{"compound": "La2Fe2Ga2C", "space_group": "C2/m", "method": "r2SCAN meta-GGA", "E_f [eV atom⁻¹]": -0.4}
{"compound": "Hg₂PtI₆", "space_group": "P1̄, no. 2", "method": "vdW-DF3-opt2", "calculated band-gap energy [eV]": 0.5}